Calculated properties

[HSE06] Be2Al2Si2P5N (P1, #1), -3.6% uniaxial strain along [100]: calculated smallest valence-to-conduction band gap at the same k-point = 1.525 eV
[HSE06] Cd2SeTe (I-42d), at 2 GPa: calculated smallest valence-to-conduction band gap at the same k-point = 1.525 eV
[HSE06+D3(BJ)] aluminum sulfide (Al2S3) (C2/m, #12), -2% biaxial strain in the (001) plane: calculated smallest valence-to-conduction band gap at the same k-point = 3.301 eV, E_strain = 7.398 meV per atom, direction-averaged in-plane stress σip (positive for tension) = -2.826 GPa [experimental value: unstrained Al2S3 (α, P61): band gap = 4.1 eV (300 K)]
[HSEsol] hexagonal perovskite Ba5Ta4O15, +3% biaxial strain in the (0001) plane: calculated smallest valence-to-conduction band gap at the same k-point = 4.268 eV
[HSE06] magnesium tin oxide (MgSn3O4) (Amm2, #38): calculated smallest valence-to-conduction band gap at the same k-point = 2.940 eV, mh* (harmonic average over directions) = 0.730 m_e
[r2SCAN0] cesium rubidium thallium chloride (Cs2RbTlCl4) (I4/mmm, #139), +2% uniaxial strain along [001]: calculated smallest valence-to-conduction band gap at the same k-point = 5.974 eV, E_strain = 1.400 meV per atom, σ_uniaxial (tensile > 0) = 0.636 GPa
[LDA] CaAl2Te2Se2 (Pnc2, #30), on the lattice of SrAl2Te2Se2: calculated smallest valence-to-conduction band gap at the same k-point = 1.892 eV
[HSE06] GeO2 (P2_1/c, #14): calculated smallest valence-to-conduction band gap at the same k-point = 5.547 eV [experimental value: GeO2 (rutile, P42/mnm): optical gap = 5.35 eV (direct-allowed transition)]